First-principles data

r2SCAN gives KBaCu (P-3m1, no. 164) a formation energy per atom of -0.02 eV/atom.